Within PBEsol ΔSCF on r2SCAN+rVV10 geometries, a C atom (in C7H11NZr; bonded to H, 2 C and Zr; one of 5 alike) of the adsorbed product of the step O-Zr(C5H5)(NMe2)2* + H → O-Zr(C5H5)(NMe2)* + HNMe2 (earlier: ZrCp(NMe2)3 binds at O-H and loses NMe2 as HNMe2) on silanol-terminated SiO$_{2}$ (α-cristobalite, (101) face) with 4.9 single ≡Si–OH sites per nm² (coverage 0.61 per nm²) (remark: not checked against measurements; the product may have lower forms) is found to have a core-level C 1s binding-energy shift (relative to C bonded to H, 2 C and Zr in gaseous ZrCp(NMe2)3) of -0.18 eV.